First-principles data

SevenNet-0 (machine-learned potential) gives Au5In (space group P-62m, No. 189) (remark: doubtful: it relaxed to a cell whose proportions differ from the given one's by over 8%) a formation energy from the elements of -0.10 eV per atom.
r2SCAN gives OsO2 (space group P42/mnm) a ρ(300 K) of 19.1 μΩ-cm. Measurements on OsO2 (P42/mnm) find a resistivity of 60 μΩ cm (single crystal, 300 K, approximate value).
PBEsol gives AgCu2PS4 (space group Pmn2_1, No. 31) (remark: doubtful) an εs of 10.8.
TASK predicts that Cs2MgPbSe2S2 (space group C2) has a calculated energy gap of 2.03 eV.
PBEsol gives LiInSe2 (space group P-4m2, No. 115) (remark: without LO-TO splitting) an ω_max(Γ) of 354 1/cm.
r2SCAN+D3(BJ) predicts that Li2HfI6 (space group R-3, No. 148) has a crystal density of 5.169 g/cm3, a mean NN distance of 2.874 Å, a length of lattice vector a of 7.204 Å and an average distance from the Li site to its 6 nearest neighbors of 2.958 Å.
PBEsol predicts that ZrRuNiAl (space group F-43m) has a bulk modulus B of 185 GPa.
MACE-MPA-0 (machine-learned potential) gives IrCu2 (space group Immm, No. 71) a Voigt–Reuss–Hill shear modulus of 55.47 GPa, a polycrystalline Young's modulus (Hill) of 151.3 GPa, a Poisson's ratio (Hill) of 0.364, a vL (polycrystal) of 4.361 km/s, a polycrystalline shear wave velocity of 2.015 km/s and a Debye temperature from elastic constants of 287.9 K.
PET-MAD-S 1.6 (machine-learned potential) predicts that Ga4AlBSb6 (space group P3m1, No. 156) has a softest optical mode frequency at q = 0 (negative if unstable) of 32.30 1/cm.
MS1 gives WC-type HfS a mean atomic volume of 16.9 Å³/atom.
r2SCAN gives ordered In0.2Ga0.8Sb (space group R3m, No. 160) a formation energy from the elements of -0.21 eV per atom.
HSE06 gives MnAlSn (space group Pnma, No. 62) ((001) in-plane biaxial strain of -0.8%) a longest Mn–neighbour distance in the first coordination sphere of 3.236 Å and a (001) out-of-plane strain of 0.871 %.